Calculated properties

Crystal & System & Functional & Remark & Result \\
\hline
bare α-Al2O3(0001) & surface Al atom (bonded to 4 O, and to Cl of the adsorbate; 0.8 Å above the adsorbate-free surface's top heavy atom) beside reacted WOCl4 (split into Cl2OW (on Al and O) and 2 × Cl (on Al)), coverage 0.73 per nm² & r2SCAN ΔSCF on r2SCAN+rVV10 geometries & its lab check passed, but had no case like this; its calibration, in a metal, may not carry over; other products may be lower & Al 2p3/2 BE (vs. E$_{vac}$ of the adsorbate-free surface, one-point calibration to experiment) 78.78 eV \\
AlN(0001), with three F for every four top Al atoms & surface Al atom (bonded to 3 N, and to Br of the adsorbate; 1.8 Å below the adsorbate-free surface's top heavy atom) beside intact adsorbed HBr, coverage 1.00 per nm² & r2SCAN ΔSCF on r2SCAN+rVV10 geometries & its lab check passed, but had no case like this; the slab has an unscreened polarization field; the slab's own field lowers the top's lines by roughly 0.55 eV against the substrate's; its calibration, in a metal, may not carry over; at best metastable, as a reacted form is lower; a bond of the surface opens & Al 2p3/2 BE (vs. E$_{vac}$ of the adsorbate-free surface, one-point calibration to experiment) 80.33 eV \\
pristine aluminum (111) substrate & surface Al atom (bonded to 8 Al, and to N of the adsorbate; 0.1 Å above the adsorbate-free surface's top heavy atom; one of 2 alike) beside intact adsorbed NO, coverage 0.91 per nm² & RPBE ΔSCF on r2SCAN+rVV10 geometries & its lab check passed, but had no case like this; at best metastable, as a reacted form is lower & binding energy of the Al 2p3/2 photoemission line (zero at the Fermi level, calibrated using one measured line) 72.77 eV; Al 2p3/2 binding energy shift relative to the substrate peak 0.13 eV \\